Computed values

| Crystal | Case | Theory | Remark | Shortest edge of the pseudocubic cell [Å] | Middle edge of the pseudocubic cell [Å] | Longest edge of the pseudocubic cell [Å] |
|---|---|---|---|---|---|---|
| antipolar Pbca phase of ZrO2 with Al substituted on 12.5% of the cation sites and 3.12% of the O sites vacant for charge compensation | in-plane lattice fixed to the polar phase's (001) plane at +2% biaxial strain, most stable orientation of this phase, one Zr28Al4O62 special quasirandom structure | DFT (LDA) | not checked against measurements | 4.886 | 5.084 | 5.273 |
| P42/nmc tetragonal Hf0.5Zr0.5O2 containing 9.38% scandium and 9.38% vanadium on the metal sites | stress-free, Hf13Zr13Sc3V3O64 SQS supercell, one configuration | DFT (PBEsol) | not checked against measurements | 5.025 | 5.073 | 5.182 |